hexagonal WC (101̄0) deposited on hexagonal Ti (101̄0), lattice match 2 by r²SCAN+rVV10 => work of interfacial separation 6.02 J/m2, minimum interfacial distance 1.98 Å, contact potential difference Φ(WC) − Φ(Ti) 1.52 eV